DFT results

| Compound | Symmetry | System | Theory | Remark | Result |
|---|---|---|---|---|---|
| Ba2FeHgS4 | #123 | biaxially strained by +1% in the (110) plane, cell otherwise fixed | GGA-PBE | doubtful: it includes the strain energy of another functional's geometry | energy relative to the unstrained cell -10.05 meV/atom |
| GaIn2P3 | #8 | (001) in-plane biaxial strain of -1.5% | DFT-LDA | - | volume 22.5 Å³ per atom |
| TaNbAs2 | Imm2 | +0.8% biaxial strain in the (100) plane | GGA-PBEsol | - | volume 17.3 Å³ per atom |
| MoWO5 | Amm2 | - | r²SCAN | doubtful: it includes the strain energy of another functional's geometry | formation energy -2.17 eV per atom |
| O4SiTi | #51 | - | GGA-PBE | - | volume 20.8 Å³ per atom |
| LiBiSn2O6 | P4/mmm | - | GGA-PBE | - | bulk modulus 147 GPa |
| RbOH | Cmcm | +3% shear strain between [010] and [001] | r²SCAN | - | mean electron effective mass 0.45 electron masses |
| ordered MgS0.5Se0.25Te0.25 | #156 | (0001) in-plane biaxial strain of -1.5% | GGA-PBE | without LO-TO splitting | highest zone-center phonon frequency 382 cm⁻¹ |
| Ba2CdMnO4 | #123 | (001) in-plane biaxial strain of +1.2% | GGA-PBEsol | - | density of states within about 0.4 eV of the Fermi level 0.140 states/eV per atom; largest spin moment on one atom 2.353 μB; energy relative to the unstrained cell 2.677 meV/atom; mean in-plane stress, positive in tension 2.217 GPa |
| Au8O3S | #111 | (001) in-plane biaxial strain of -1.6% | GGA-PBEsol | - | hole mass (harmonic mean over directions) 0.253 m_e; energy relative to the unstrained cell 0.419 meV/atom; mean in-plane stress, positive in tension -0.209 GPa |
| ordered PbS0.25Se0.75 | #74 | - | HSE | doubtful: it includes the strain energy of another functional's geometry | energy relative to the P4/mmm order -1.080 meV/atom |
| ZrSiN2O | Cc | - | SevenNet-0+D3(BJ) (machine-learned potential) | - | formation energy -1.81 eV per atom |
| HfMoN2 | #164 | - | DFT-LDA | - | lattice constant a 2.908 Å; lattice constant c 5.730 Å; density 11.97 g/cm³; mean distance to the nearest neighbour 2.193 Å; shortest distance from Hf to its first shell of neighbours 2.235 Å; longest distance from Hf to its first shell of neighbours 2.235 Å |
| GaO3Sc | #8 | biaxially strained by -2.4% in the (010) plane, cell otherwise fixed | GGA-PBE | - | mean electron effective mass 0.41 electron masses |
| S3Sb2 | #12 | -4.5% axial strain along [100] at fixed cross-section | revPBE+D3(BJ) | - | energy relative to the unstrained cell 9.776 meV/atom; uniaxial stress, positive in tension -3.493 GPa |
| AlNbRuTi | #216 | P = 5 GPa | revTPSS | - | density of states within about 0.2 eV of the Fermi level 1.226 states/eV per atom; mean Fermi velocity 2.582 10⁵ m/s |